Computed values

When demicheleite-(Br) (BiSBr) in Pnma, No. 62 is calculated with rVV10, the lowest zone-center optical phonon frequency (negative if imaginary) is 25.73 cm-1.
We ran AM05 on Sr2HfRuO6 in I4/m and found that its E_form is -2.7 eV per atom.
We ran PBEsol on K3NbO8 in I-42m (-1% biaxial strain in the (110) plane) and found that its out-of-plane strain normal to (110) is 0.847 %.
When Bi1 Li5 in R32, No. 155 is calculated with PET-MAD-S 1.6 (machine-learned potential), the mean atomic volume is 20 A^3/atom.